First-principles data

Q: What does PET-OMat-S (machine-learned potential) give for AgAl$_{5}$ (space group P$\bar{3}$m1, No. 164) (remark: without LO-TO splitting)?
A: The top optical phonon is 315 cm⁻¹.

Task: estimate the DFT-r2SCAN result for MgCd$_{2}$Zn$_{3}$Te$_{6}$ (space group P3m1, No. 156) (remark: without LO-TO splitting).
Answer: top optical phonon 279 cm⁻¹

Q: What does PET-OMat-S (machine-learned potential) give for Hg$_{3}$SSe$_{2}$ (space group I$\bar{4}$m2, No. 119) (remark: without LO-TO splitting)?
A: The top optical phonon is 210 cm⁻¹.

Task: estimate the DFT-HSE06 result for WMnAl (space group I4mm, No. 107) (remark: without LO-TO splitting).
Answer: top optical phonon 366 cm⁻¹

Task: estimate the DFT-PBEsol result for Sr$_{2}$Zn$_{2}$In$_{2}$Cd$_{3}$Ga (space group C2, No. 5) (remark: without LO-TO splitting).
Answer: top optical phonon 195 cm⁻¹

Task: estimate the r²SCAN+D3(BJ) result for BiP$_{3}$S$_{2}$Te$_{4}$ (space group R3m, No. 160) (remark: without LO-TO splitting).
Answer: top optical phonon 304 cm⁻¹

Q: What does rVV10 give for LaSc$_{2}$H$_{3}$At$_{6}$ (space group Cm, No. 8) (using the LaSc$_{2}$F$_{3}$At$_{6}$ cell parameters) (remark: without LO-TO splitting)?
A: The top optical phonon is 836 cm⁻¹.

Q: What does DFT-r2SCAN give for ordered Mg$_{0.75}$Hg$_{0.25}$Se (space group P$\bar{4}$3m, No. 215) (remark: without LO-TO splitting)?
A: The top optical phonon is 299 cm⁻¹.

Task: estimate the DFT-PBEsol result for GeSi$_{10}$C (space group P3m1, No. 156) (-3% biaxial strain parallel to (0001)) (remark: without LO-TO splitting).
Answer: top optical phonon 714 cm⁻¹

Q: What does MACE-MPA-0 (machine-learned potential) give for Ni$_{3}$Sn (space group P6$_{3}$/mmc, No. 194) ([1$\bar{1}$00] axis strained uniaxially by -2.4%) (remark: without LO-TO splitting)?
A: The top optical phonon is 254 cm⁻¹.

Task: estimate the MACE-MPA-0 (machine-learned potential) result for Sr$_{2}$LaTaO$_{6}$ (space group R$\bar{3}$, No. 148) (remark: without LO-TO splitting).
Answer: top optical phonon 729 cm⁻¹

Q: What does DFT-HSE06 give for MgIrZn2 (space group I4/mmm) (remark: without LO-TO splitting)?
A: The top optical phonon is 295 cm⁻¹.

Q: What does DFT-r2SCAN give for kesterite CZGeS (space group I$\bar{4}$, No. 82) (+3% biaxial strain parallel to (110)) (remark: without LO-TO splitting)?
A: The top optical phonon is 353 cm⁻¹.

Q: What does MACE-MPA-0 (machine-learned potential) give for delafossite ScCuO$_{2}$ (space group R$\bar{3}$m, No. 166) (+0.5% biaxial strain parallel to (11$\bar{2}$0)) (remark: without LO-TO splitting)?
A: The top optical phonon is 639 cm⁻¹.

Task: estimate the PET-OMat-S (machine-learned potential) result for InGaAlAs$_{3}$ (space group P6$_{3}$mc, No. 186) (remark: without LO-TO splitting).
Answer: top optical phonon 350 cm⁻¹

Q: What does DFT-r2SCAN give for Ga3AlBP5 (space group Imm2) (remark: without LO-TO splitting)?
A: The top optical phonon is 635 cm⁻¹.

Task: estimate the DFT-PBEsol result for SrIrZn$_{2}$ (space group R3m, No. 160) (remark: without LO-TO splitting).
Answer: top optical phonon 232 cm⁻¹

Task: estimate the DFT-PBEsol result for AuB (space group I4/mmm, No. 139) (using the PtB cell parameters) (remark: without LO-TO splitting).
Answer: top optical phonon 1004 cm⁻¹

Task: estimate the DFT-r2SCAN result for GaAl$_{6}$As$_{5}$P$_{2}$ (space group R3m, No. 160) (remark: without LO-TO splitting).
Answer: top optical phonon 450 cm⁻¹

Q: What does GAM give for GeC (space group P42/mnm) (remark: without LO-TO splitting)?
A: The top optical phonon is 785 cm⁻¹.

Q: What does DFT-HSE06 give for Pt$_{6}$CuSb (space group Fm$\bar{3}$m, No. 225) (remark: without LO-TO splitting)?
A: The top optical phonon is 198 cm⁻¹.

Task: estimate the DFT (LDA) result for ordered PdS$_{0.5}$Se$_{0.5}$ (space group P$\bar{4}$m2, No. 115) (remark: without LO-TO splitting).
Answer: top optical phonon 398 cm⁻¹

Task: estimate the DFT-PBEsol result for PbSe2 (space group I4/mcm) (remark: without LO-TO splitting).
Answer: top optical phonon 259 cm⁻¹

Q: What does DFT-r2SCAN give for orthorhombic perovskite strontium zirconium trioxide (space group Pnma, No. 62) (+2% (001) biaxial strain, out-of-plane dimension fixed) (remark: without LO-TO splitting)?
A: The top optical phonon is 751 cm⁻¹.